aqueous SiF3-OSiH3 + NH2O⁻ reaction (Si–O cleavage, SiO2 cluster model), 3 further explicit waters, etchant at 1 mol/L, associative path / ωB97M-V/C-PCM//B3LYP-D4 (remark: this method missed its lab check; the change with temperature is unreliable) / log10 of the reaction rate per bond in 1/s from the Eyring equation at 80 °C with 1 M etchant: 3.8
HF-assisted hydrolysis of the Si–F bond in Si(OSiH3)(OH)2–F (a cluster model of fluorinated SiO2) in aqueous solution, 3 further explicit waters, etchant at 1 mol/L, associative path / LC-ωPBE-D3(BJ)/SMD//B3LYP-D4 (remark: this method missed its lab check; the change with temperature is unreliable) / log10 of the reaction rate per bond in 1/s from the Eyring equation at 80 °C with 1 M etchant: -0.2
Ga-O bond cleavage by H3PO4 in aqueous solution in Ga(OH)2(H2O)-OSn(OH)3 (a cluster model for In, Ga, Zn or Sn oxides such as IGZO or ITO), 3 further explicit waters, etchant at 1 mol/L, a path on which the metal first binds the new group / PBE0-D3(BJ)/SMD//B3LYP-D4 (remark: this method missed its lab check; the change with temperature is unreliable; rough, as its top isn't a saddle; the metal has fewer neighbors than in many solids, so may react far more easily than its film; the metal may hold too few waters; ωB97M-V's barriers on metals are below measured ones; forms with a further bridge, which can be much lower, were left out) / log10 of the reaction rate per bond in 1/s from the Eyring equation at 80 °C with 1 M etchant: 8.6 / log10 of the reaction rate per bond in 1/s from the Eyring equation at 160 °C with 1 M etchant: 9.5
HF2⁻-induced Si–C bond scission in SiF3–CH3 (low-k OSG cluster model) in aqueous solution, 3 further explicit waters, etchant at 1 mol/L, associative path / LC-ωPBE-D3(BJ)/SMD//B3LYP-D4 (remark: this method missed its lab check; the change with temperature is unreliable) / log10 of the reaction rate per bond in 1/s from the Eyring equation at 80 °C with 1 M etchant: -6.1
reaction in which solvent water hydrolyzes the Nb–N bond of a NbO(OH)2-NHNbO(OH)2 cluster mimicking an oxidized niobium nitride surface, 3 further explicit waters, in pure water, hydrolysis / LC-ωPBE-D3(BJ)/SMD//B3LYP-D4 (remark: this method missed its lab check; the change with temperature is unreliable; the metal has fewer neighbors than in many solids, so may react far more easily than its film; the metal may hold too few waters; ωB97M-V's barriers on metals are below measured ones; forms with a further bridge, which can be much lower, were left out) / log10 k (Eyring, per bond, k in s⁻¹, 80 °C, pure water): 8.0 / log10 k (Eyring, per bond, k in s⁻¹, 160 °C, pure water): 9.1
HCl-induced gallium–nitrogen bond cleavage in [Ga(OH)3–NH2]⁻(aq) (a molecular model of GaN under basic conditions), 3 further explicit waters, etchant at 1 mol/L, its parts already together, a path on which the metal first binds the new group / PBE0-D3(BJ)/SMD//B3LYP-D4 (remark: this method missed its lab check; the change with temperature is unreliable; the metal has fewer neighbors than in many solids, so may react far more easily than its film; the metal may hold too few waters; ωB97M-V's barriers on metals are below measured ones) / log10 of the Eyring rate constant per bond (s⁻¹) at 80 °C and 1 M preassociated etchant: 7.4
Si–N bond cleavage by F⁻ in the silicon nitride cluster model Si(OH)3-NHSiH3 in aqueous solution, 3 further explicit waters, etchant at 1 mol/L, associative path / DLPNO-CCSD(T)/CBS//B3LYP-D4 plus ωB97M-V/SMD solvation (remark: this method missed its lab check; the change with temperature is unreliable; ωB97M-V's Si-N barriers are far below those from measured etch rates) / log10 of the reaction rate per bond in 1/s from the Eyring equation at 80 °C with 1 M etchant: 0.7
cleavage of the Ge-H bond in Ge(GeH3)2(OH)-H (Ge cluster model) by aqueous HF2⁻, 3 further explicit waters, etchant at 1 mol/L, associative path / ωB97M-V/C-PCM//B3LYP-D4 (remark: this method missed its lab check; the change with temperature is unreliable; ωB97M-V's barriers for Ge and SiGe are far above those from measured etch rates) / log10 of the reaction rate per bond in 1/s from the Eyring equation at 80 °C with 1 M etchant: -6.4
aqueous cleavage of the Si-O bond of Si(CH3)2(CH2OC(O)(C(CH3)(=CH2)))-OCH2CH3 by OH⁻, 3 further explicit waters, etchant at 1 mol/L, associative path / r²SCAN-D4/SMD//B3LYP-D4 (remark: this method missed its lab check; the change with temperature is unreliable) / log10 of the reaction rate per bond in 1/s from the Eyring equation at 80 °C with 1 M etchant: 3.1
aqueous cleavage of the Si-Si bond of SiH(NH2)2-SiH3 (a cluster model of silicon-rich nitride) by OH⁻, 3 further explicit waters, etchant at 1 mol/L, associative path / PBE0-D3(BJ)/SMD//B3LYP-D4 (remark: this method missed its lab check; the change with temperature is unreliable) / log10 of the reaction rate per bond in 1/s from the Eyring equation at 80 °C with 1 M etchant: 4.5
aqueous reaction Ti(OH)3-OSi(OH)3 + H3PO4 (Ti–O cleavage, Ti silicate cluster model), 3 further explicit waters, etchant at 1 mol/L, a path on which the metal first binds the new group / r²SCAN-D4/SMD//B3LYP-D4 (remark: this method missed its lab check; the change with temperature is unreliable; the metal has fewer neighbors than in many solids, so may react far more easily than its film; the metal may hold too few waters; ωB97M-V's barriers on metals are below measured ones; forms with a further bridge, which can be much lower, were left out) / log10 of the reaction rate per bond in 1/s from the Eyring equation at 80 °C with 1 M etchant: 5.7 / log10 of the reaction rate per bond in 1/s from the Eyring equation at 160 °C with 1 M etchant: 7.1
the aqueous cleavage of the Ga-O bond of GaF2(H2O)-OGa(OH)2(H2O) (a cluster model of Ga2O3) by HF, 3 further explicit waters, etchant at 1 mol/L, a path on which the metal first binds the new group / ωB97M-V/C-PCM//B3LYP-D4 (remark: this method missed its lab check; the change with temperature is unreliable; the metal has fewer neighbors than in many solids, so may react far more easily than its film; the metal may hold too few waters; ωB97M-V's barriers on metals are below measured ones; forms with a further bridge, which can be much lower, were left out) / log10 of the reaction rate per bond in 1/s from the Eyring equation at 80 °C with 1 M etchant: 11.3
breaking of the Si-O bond in a cluster model of SiO2, Si(OSiH3)2(OH)-OSiH3, on reaction with H3PO4 in the aqueous phase, 3 further explicit waters, etchant at 1 mol/L, associative path / PBE0-D3(BJ)/SMD//B3LYP-D4 (remark: this method missed its lab check; the change with temperature is unreliable) / log10 of the reaction rate per bond in 1/s from the Eyring equation at 80 °C with 1 M etchant: -0.2 / log10 of the reaction rate per bond in 1/s from the Eyring equation at 160 °C with 1 M etchant: 0.1
H3PO4-induced Si–O scission of Si(NHSiH3)(OSiH3)(OH)-OSiH3 (SiON cluster model) in water, 3 further explicit waters, etchant at 1 mol/L, associative path / r²SCAN-D4/SMD//B3LYP-D4 (remark: this method missed its lab check; the change with temperature is unreliable) / log10 of the reaction rate per bond in 1/s from the Eyring equation at 80 °C with 1 M etchant: 1.8 / log10 of the reaction rate per bond in 1/s from the Eyring equation at 160 °C with 1 M etchant: 1.6
the aqueous cleavage of the Si-O bond of Si(CH3)3-OH (a cluster model of a low-k organosilicate) by F⁻, 3 further explicit waters, etchant at 1 mol/L, associative path / PBE0-D3(BJ)/SMD//B3LYP-D4 (remark: this method missed its lab check; the change with temperature is unreliable) / log10 of the reaction rate per bond in 1/s from the Eyring equation at 80 °C with 1 M etchant: -3.3
aqueous cleavage of the Si-O bond of Si(OH)2-O in the ring Si(OH)2O(Si(OH)2O)3 (a cluster model of SiO2) by F⁻, 3 further explicit waters, etchant at 1 mol/L, associative path / PBE0-D3(BJ)/SMD//B3LYP-D4 (remark: this method missed its lab check; the change with temperature is unreliable) / log10 of the reaction rate per bond in 1/s from the Eyring equation at 80 °C with 1 M etchant: 4.2
Si–H bond cleavage in Si(SiH3)2(OH)-H (Si cluster model) by H2O in aqueous solution, 3 further explicit waters, in pure water, associative path / DLPNO-CCSD(T)/CBS//B3LYP-D4 plus ωB97M-V/SMD solvation (remark: this method missed its lab check; the change with temperature is unreliable) / log10 k (Eyring, per bond, k in s⁻¹, 80 °C, pure water): -5.0 / log10 k (Eyring, per bond, k in s⁻¹, 160 °C, pure water): -3.2
the aqueous cleavage of the Si-N bond of Si(NH2)3-N(SiH3)2 (a cluster model of silicon nitride) by HF with H3PO4, 3 further explicit waters, etchant at 1 mol/L, its parts already together, associative path / PBE0-D3(BJ)/SMD//B3LYP-D4 (remark: this method missed its lab check; the change with temperature is unreliable; probably overstates the barrier, as another protonated group would leave first; ωB97M-V's Si-N barriers are far below those from measured etch rates) / log10 of the Eyring rate constant per bond (s⁻¹) at 80 °C and 1 M preassociated etchant: -5.4 / log10 of the Eyring rate constant per bond (s⁻¹) at 160 °C and 1 M preassociated etchant: -1.9
Si–O bond cleavage in Si(OH)F2-OSiH3 (a cluster model of SiO2) by F⁻ in aqueous solution, 6 further explicit waters, etchant at 1 mol/L, associative path / r²SCAN-D4/SMD//B3LYP-D4 (remark: this method missed its lab check; the change with temperature is unreliable) / log10 of the reaction rate per bond in 1/s from the Eyring equation at 80 °C with 1 M etchant: 6.5
hydrolytic cleavage of the gallium–oxygen bond of the Ga2O3 model compound Ga(OH)F(H2O)-OGa(OH)2(H2O) by H2O in an aqueous medium, 3 further explicit waters, in pure water, hydrolysis / PBE0-D3(BJ)/SMD//B3LYP-D4 (remark: this method missed its lab check; the change with temperature is unreliable; the metal has fewer neighbors than in many solids, so may react far more easily than its film; the metal may hold too few waters; ωB97M-V's barriers on metals are below measured ones; forms with a further bridge, which can be much lower, were left out) / log10 k (Eyring, per bond, k in s⁻¹, 80 °C, pure water): 8.1 / log10 k (Eyring, per bond, k in s⁻¹, 160 °C, pure water): 7.9
oxidation of the Si-Si linkage in Si(SiH3)2(OH)-SiH3 (a molecular model of silicon) in aqueous media with HOCl as the oxidant, 3 further explicit waters, etchant at 1 mol/L, one-step oxidation / PBE0-D3(BJ)/SMD//B3LYP-D4 (remark: this method missed its lab check; the change with temperature is unreliable) / log10 of the reaction rate per bond in 1/s from the Eyring equation at 80 °C with 1 M etchant: 1.4
the aqueous cleavage of the Al-O bond of Al(OH)2(H2O)-OAl(OH)2(H2O) (a cluster model of Al2O3) by water (helped by NH3), 3 further explicit waters, etchant at 1 mol/L, hydrolysis / ωB97M-V/C-PCM//B3LYP-D4 (remark: this method missed its lab check; the change with temperature is unreliable; the metal has fewer neighbors than in many solids, so may react far more easily than its film; the metal may hold too few waters; ωB97M-V's barriers on metals are below measured ones; forms with a further bridge, which can be much lower, were left out) / log10 of the reaction rate per bond in 1/s from the Eyring equation at 80 °C with 1 M etchant: 7.6
the aqueous cleavage of the Si-N bond of Si(OSiH3)2(NH2)-NHSiH3 (a cluster model of silicon oxynitride) by HF, 3 further explicit waters, etchant at 1 mol/L, associative path / LC-ωPBE-D3(BJ)/SMD//B3LYP-D4 (remark: this method missed its lab check; the change with temperature is unreliable; probably overstates the barrier, as another protonated group would leave first; ωB97M-V's Si-N barriers are far below those from measured etch rates) / log10 of the reaction rate per bond in 1/s from the Eyring equation at 80 °C with 1 M etchant: 5.8
Si-C bond breaking by acid hydrolysis (H3O⁺, aqueous) in the SiF3-CH3 cluster model of a low-dielectric-constant organosilicate, 1 further explicit water, etchant at 1 mol/L, associative path / r²SCAN-D4/SMD//B3LYP-D4 (remark: this method missed its lab check; the change with temperature is unreliable; with so few waters the separated reactants lie too high, so the etchant seems too reactive) / log10 of the reaction rate per bond in 1/s from the Eyring equation at 80 °C with 1 M etchant: -16.6 / log10 of the reaction rate per bond in 1/s from the Eyring equation at 160 °C with 1 M etchant: -12.6